{"compound": "MgCN₂", "space_group": "R3̄m, No. 166", "system": "substitutional germanium impurity at the nitrogen site (GeN), 1/32 substitution", "method": "r²SCAN", "unit-cell edge length a [angstrom]": 3.307, "unit cell dimension c [angstrom]": 14.26, "average distance from the dopant atom to the nearest neighboring atom [angstrom]": 1.746, "volume change per atom [%]": 3.608}
{"compound": "K₂PbSn₂Se₄", "space_group": "C2/m, No. 12", "method": "HSE", "unit-cell edge length a [angstrom]": 17.83, "unit cell dimension b [angstrom]": 4.205, "unit cell dimension c [angstrom]": 8.634, "mass per unit volume [g/cc]": 4.884, "average nearest-neighbor distance [angstrom]": 2.857, "β (conventional cell) [°]": 118.2}
{"compound": "MnPtCu₂", "space_group": "P4/mmm, No. 123", "method": "r²SCAN", "unit-cell edge length a [angstrom]": 3.762, "unit cell dimension c [angstrom]": 3.749}
{"compound": "CdZn₄O₅", "space_group": "I4̄m2, No. 119", "system": "substitutional copper impurity at the cadmium site (CuCd), 1/5 substitution", "method": "r²SCAN", "unit-cell edge length a [angstrom]": 3.253, "unit cell dimension c [angstrom]": 23.45, "avg. dopant–NN distance (4 neighbors) [angstrom]": 1.986, "volume change per atom [%]": -1.432}
{"compound": "rock-salt InAs", "space_group": "Fm-3m", "system": "Al substituting for In, 1 in 16", "method": "GGA-PBEsol", "unit-cell edge length a [angstrom]": 5.629, "avg. dopant–NN distance (6 neighbors) [angstrom]": 2.650, "volume change per atom [%]": -1.027}
{"compound": "CdI2-type ZrTe₂", "system": "substitutional scandium impurity at the zirconium site (ScZr), 1/9 substitution", "method": "r2SCAN+D3(BJ)", "unit-cell edge length a [angstrom]": 3.991, "unit cell dimension c [angstrom]": 6.691, "avg. dopant–NN distance (6 neighbors) [angstrom]": 2.908, "volume change per atom [%]": 0.044}
{"compound": "SnSi7C8", "space_group": "R3m", "method": "r²SCAN", "unit-cell edge length a [angstrom]": 3.139, "unit cell dimension c [angstrom]": 61.87}
{"compound": "Ag2ZnSiS4", "space_group": "Pc", "method": "r²SCAN", "unit-cell edge length a [angstrom]": 6.427, "unit cell dimension b [angstrom]": 6.553, "unit cell dimension c [angstrom]": 10.16}